{"compound": "Be₃Co", "space_group": "No. 139", "method": "r2SCAN+rVV10", "density [g/cm³]": 4.31, "energy above competing phases [meV/atom]": -43, "cohesive energy [eV/atom]": 4.38, "states at Fermi level [per eV per atom]": 0.10}
{"compound": "R3m BaTiO3(11-20) on Fm-3m CaF2(110), fit 2", "method": "r2SCAN+rVV10 with HSE06 band edges", "valence offset (film less substrate) [eV]": 2.87, "conduction offset (film less substrate) [eV]": -2.96}
{"compound": "Cmcm BaPd(010) on Fm-3m Al(111)", "method": "r2SCAN+rVV10", "work of separation [J/m²]": 1.40, "shortest distance across [Å]": 2.43, "contact potential [eV]": -1.96}
{"compound": "I-42m Cu2WS4(001) on P-3m1 SrMg2As2(0001)", "method": "r2SCAN+rVV10", "work of separation [J/m²]": 0.470, "shortest distance across [Å]": 2.66, "interface dipole [eV]": 0.269}
{"compound": "ordered ZnSnAs₀.₅P₁.₅", "space_group": "No. 5", "method": "DFT (r2SCAN)", "formation energy [eV per atom]": -0.3}
{"compound": "Pd₂B (101) deposited on NiSi₂ (110)", "method": "r2SCAN+rVV10", "work of separation [J/m²]": 2.76, "shortest distance across [Å]": 2.09, "contact potential [eV]": 0.573}
{"compound": "F-43m LiAlSi(110) on I-42d CuGaSe2(101)", "method": "r2SCAN+rVV10 with HSE06 band edges", "valence offset (film less substrate) [eV]": 1.00, "conduction offset (film less substrate) [eV]": 0.103}
{"compound": "Mo (110) deposited on Nb₂C (0001)", "method": "r2SCAN+rVV10", "work of separation [J/m²]": 5.32, "work of adhesion (at most twice the metal's surface energy) [J/m²]": 5.32, "contact angle [degrees]": 54.7, "spacing [Å]": 2.41}
{"compound": "Ti₃AlC (100) deposited on CrB (010)", "method": "r2SCAN+rVV10", "work of separation [J/m²]": 6.74, "shortest distance across [Å]": 1.99, "contact potential [eV]": 0.122}
{"compound": "Nb₂Se (100) deposited on CuGaS₂ (101)", "method": "r2SCAN+rVV10", "shortest distance across [Å]": 2.39, "interface dipole [eV]": -0.932}
{"compound": "junction between Si and Ge on Si₀.₆₈₇₅Ge₀.₃₁₂₅(001)", "method": "HSE06 + spin-orbit coupling", "electron barrier from the first layer into the second [eV]": 0.588, "hole barrier from the first layer into the second [eV]": -0.890, "calculated first layer's gap [eV]": 0.918, "calculated second layer's gap [eV]": 0.616, "experimental value": "the interface of Si with Ge: conduction band offset 0.26 eV (in size, capacitance-voltage), valence band offset 0.228 eV (in size, 298 K, n-Ge on p-Si heterojunction, capacitance-voltage)"}
{"compound": "CuAlS₂ (101) deposited on SnO₂ (100)", "method": "r2SCAN+rVV10", "work of separation [J/m²]": 1.35, "shortest distance across [Å]": 1.74, "interface dipole [eV]": -0.584}
{"compound": "Ba₃As₂O₈ (0001) deposited on MoSe₂ (0001)", "method": "r2SCAN+rVV10", "work of separation [J/m²]": 0.325, "shortest distance across [Å]": 3.60, "interface dipole [eV]": -0.331}
{"compound": "Ba₃As₂O₈ (011̄5) with a hexagonal CuAlO₂ (101̄0) overlayer", "method": "r2SCAN+rVV10 with HSE06 band edges", "valence offset (film less substrate) [eV]": 2.75, "conduction offset (film less substrate) [eV]": -0.0176}
{"compound": "HfPdSn (110) deposited on SrNb₂O₆ (010)", "method": "r2SCAN+rVV10", "work of separation [J/m²]": 1.55, "shortest distance across [Å]": 1.94, "interface dipole [eV]": 0.873}
{"compound": "NaBr (100) deposited on WSe₂ (0001)", "method": "r2SCAN+rVV10", "work of separation [J/m²]": 0.238, "shortest distance across [Å]": 3.70, "interface dipole [eV]": 0.0300}